We ran r2SCAN+rVV10 on the reaction O-H* + MgCp2 → O-Mg(C5H5)* + CpH (first ligand exchange) on hydroxylated anatase TiO2(001), with 4.7 terminal OH per nm² (1.28 nm² cell) (remark: a structure isn't fully relaxed; charge probably enters the slab's conduction band, so it's sensitive to the k-mesh and method) and found that its zero-point energy correction to the activation energy from the adsorbed state is -0.09 eV.
When the reaction Sn (adatom) + Si (top layer) → Sn (top layer) + Si (adatom) (an adatom's exchange into the top layer) on clean (2×1)-reconstructed Si0.75Ge0.25(001) under −1.0% epitaxial strain, matched to Si (2.36 nm² cell) is calculated with r2SCAN+rVV10 (remark: its electronic state is in doubt; one random arrangement of the alloy), the change in activation barrier due to zero-point energy is -0.02 eV.
We ran r2SCAN+rVV10 on the etch step (*O)3SiF + HCl(g) + H2O(g) → (*O)2SiClF + *OH + H2O(g) (HCl breaking the Si-O back bond, with H2O as the proton's relay) on α-cristobalite SiO2(101) with 4.9 single silanols per nm² (1.63 nm² cell) (remark: a proton is already shared or passed in the adsorbed state) and found that its ZPE correction to the activation energy from the adsorbed state is -0.05 eV and its change in zero-point energy on co-adsorption of the two molecules before they react is 0.26 eV.
When the reaction Br* + H* → HBr (ligand's removal by adsorbed hydrogen; following HBr → Br* + H*) on adsorbate-free Pt(111) (1.07 nm² cell) is calculated with r2SCAN+rVV10 (remark: its electronic state is in doubt; the saddle covers only part of the step; the saddle may be that of another motion), the change in activation barrier due to zero-point energy is -0.05 eV.
When the reaction O-H* + O-AlMe(OiPr)* → (O)2Al(OiPr)* + CH4 (later ligand exchange; following O-H* + AlMe2(OiPr) → O-AlMe(OiPr)* + CH4; the grafted Al is bonded to one O and one OH of the surface) on hydroxylated (0001) slab of hexagonal La2O3 bearing 10.0 OH per square nanometer of surface (1.20 nm² cell) is calculated with r2SCAN+rVV10, the change in activation barrier due to zero-point energy is -0.11 eV.
We ran r2SCAN+rVV10 on the reaction H(g) + H* → H2(g) (abstraction by a radical) at a surface N adatom on H-covered AlN(0001)-2×2 with N adatoms (1.00 nm² cell) and found that its zero-point energy correction to the activation energy from the adsorbed state is -0.02 eV, its ZPE correction to the transition state energy, referenced to the separated reactants is -0.02 eV, its ΔE_ZPE of adsorption, prior to reaction is 0.01 eV and its zero-point vibrational energy (ZPVE) correction to the reaction energy between separated reactants and separated products is -0.04 eV.
We ran r2SCAN+rVV10 on the reaction O-H* + Zr(OMe)4 → O-Zr(OMe)3* + MeOH (first ligand exchange) on hydroxylated monoclinic ZrO2(-111), with 4.5 bridging OH per nm² (1.33 nm² cell) and found that its zero-point energy correction to the activation barrier from the adsorbed state is -0.08 eV, its ZPE correction to the TS energy (relative to separated reactants) is -0.07 eV and its change in zero-point energy from isolated reactants to isolated products is -0.01 eV.
We ran r2SCAN+rVV10 on the etch step CF4(g) → CF2 (on 1 W) + 2 F (each on 1 W) (CF4 breaking its C-F bond) on clean (110) surface of tungsten (1.13 nm² cell) and found that its zero-point correction to the activation barrier from the adsorbed state is -0.08 eV, its ZPE correction to the transition-state energy (vs. separated reactants) is -0.07 eV, its zero-point vibrational energy correction to the adsorption energy before reaction is 0.01 eV and its zero-point vibrational energy correction to the reaction energy, separated reactants to product is -0.10 eV.